DFT results

1. Pt in place of one Si atom 2.7 Å below the Si-terminated hexagonal MoSi2(10-11) surface: rev-vdW-DF2 (remark: this method missed its lab check on pure metals) substitution energy E_sub (Pt on the Si site, elemental solid reference states) 0.87 eV, energy of segregation from the corresponding site 4.5 Å deep to this site (negative if favorable) -0.38 eV